{"formula": "amorphous SiO2 with 4.1 OH per nm²", "case": "(cyclopentadienyl)trimethoxohafnium adsorbed, 1.45 nm² cell", "xc": "HSE06-D3(BJ)//r²SCAN+rVV10", "remark": "not checked against measurements; one patch of a glass that a learned potential made; the slab has a lower form", "adsorption energy for molecular (undissociated) adsorption, negative if favorable [eV]": -1.58}
{"formula": "gas-phase reaction SnF2(OH)2 → SnF2(OH) + OH", "xc": "a collision-limit estimate on PBE0-D3(BJ)", "remark": "not checked against measurements", "log10 of an upper bound on the high-pressure rate constant in s⁻¹ at 200 °C": -20.1, "log10 of an upper bound on the high-pressure rate constant in s⁻¹ at 300 °C": -13.5, "log10 of an upper bound on the high-pressure rate constant in s⁻¹ at 400 °C": -8.8}
{"formula": "a 4-atom Ru cluster on TiN(111), with a full layer of O in the places of the next N, and H on one O in three", "case": "lowest flat-lying form", "xc": "r²SCAN+rVV10", "remark": "the flat form may be barely stable, or a saddle; an idealized termination", "shortest Ru-Ru distance in the cluster [angstrom]": 2.25, "shortest distance to a surface O atom [angstrom]": 2.01, "net Bader charge of the cluster [e]": 0.88, "Σm_Hirshfeld over the cluster atoms (spin only) [μB]": 0.8, "cluster–substrate binding energy excluding the relaxation of the detached cluster (positive = bound) [eV]": 3.91}
{"formula": "hafnium silicide (HfSi₂)", "sg": "Cmcm", "case": "vacancy-mediated Si self-diffusion jump, Si(4c) → Si(4c) jump between equivalent sites, d = 2.39 Å, fractional displacement (0, -0.11, -0.5), site with nearest neighbor Si at 2.39 Å", "xc": "LAK + a wind-force scattering model", "remark": "the same calculation in r2SCAN missed its lab check; the calculated sign isn't robust; its sign is often wrong in transition metals", "electron-wind parameter K = ρZ_wind for I ∥ jump vector, counted negative when the wind drives the atom along the electron flow [μΩ·cm]": -19}
{"formula": "the aqueous conversion of [Co(C4H13N3)(H2O)3]²⁺ (octahedral, quartet, ligand bound by 3 amine N) to [Co(C4H13N3)(H2O)2]²⁺ (trigonal bipyramidal, quartet, ligand bound by 3 amine N)", "case": "balanced by liquid water; ligand, in any protonation state: diethylenetriamine", "xc": "PBE0-D3(BJ)/SMD//B3LYP-D4 with no outer waters", "remark": "not checked against measurements", "ΔG°(25 °C) [kJ/mol]": -0.5}
{"formula": "O-loss channel forming Ir(O)H₂⁻ in DEA to gaseous IrO₂H₂", "xc": "CCSD(T)//ωB97X-D3(BJ)", "remark": "not checked against measurements; some of this molecule's thresholds have a large triples correction", "thermochemical reaction threshold ΔE(0 K) [eV]": 2.60}
{"formula": "bare (110) face of molybdenum", "case": "reaction Mo(C6H6)2 → C12H11Mo* + H* (by C-H scission) at a full inhibitor layer of butanethiol (bound by BuSH → C4H9S* + ½ H2; 5.9 per nm²), less one molecule per cell,, in-plane cell area 1.54 nm²", "xc": "rev-vdW-DF2//r²SCAN+rVV10", "remark": "not checked against measurements; a spectator ligand has slipped on or left its metal", "activation barrier from the adsorbed state [eV]": 3.36}
{"formula": "tungsten carbide (WC)", "sg": "P6̄m2", "case": "freestanding 1.26 nm thick membrane with (101̄0) surface orientation, made, 10-atomic-layer slab, asymmetrically terminated, topmost layer C, 300 K, J ∥ [0001]", "xc": "r²SCAN", "remark": "not checked against measurements; magnetic here, unlike the bulk, perhaps spuriously; functionals differ widely on its moments; another spin state competes", "Sharvin conductance per unit width with E_F shifted by -0.2 eV [G₀/nm]": 9.35, "Sharvin conductance per unit width with E_F shifted by -0.1 eV [G₀/nm]": 9.33, "Sharvin conductance per unit width with E_F shifted by +0.1 eV [G₀/nm]": 9.52, "Sharvin conductance per unit width with E_F shifted by +0.2 eV [G₀/nm]": 9.29}